DFT results

At the DFT (r2SCAN) level, Li4CaW3O12 (P2/c, #13) shows a net magnetization of 0.00 μB per atom.

At the DFT (r2SCAN) level, NaInS2 (R-3m, #166) shows a ΔHf of -1.11 eV per atom.

Experiment gives GeSb4Te4 (trigonal) a density of 6.507 g/cm³ (calculated from X-ray cell). According to r2SCAN+rVV10, GeSb4Te4 (P-3m1, #164) has a ρ of 6.40 g/cm3, an energy relative to competing phases of 23 meV per atom, a cohesive energy (E_coh) of 2.88 eV per atom and a Fermi-level density of states of 0.03 per eV per atom.

At the DFT (r2SCAN) level, Ba2Th3Sn3C (P6_3/mcm, #193) shows a ρ of 7.92 g/cm3, an energy relative to competing phases of 112 meV per atom, a cohesive energy (E_coh) of 4.95 eV per atom and a Fermi-level density of states of 0.16 per eV per atom.

According to DFT (r2SCAN), NaTh2S3 (R-3m, #166) (remark: the magnetic order is undecided) has a net magnetization of 0.00 μB per atom.

According to r2SCAN+rVV10, FeSb8(BF4)7F36 (Pm) (remark: the magnetic order is undecided) has a net magnetization of 0.04 μB per atom.

According to HSEsol, Na8Mg9Al6SiP16 (P1) has a theoretical band gap Eg of 2.31 eV.

At the DFT (r2SCAN) level, VAl4 (Cm) shows a modulus of rigidity of 61 GPa and a Young's modulus E of 153 GPa.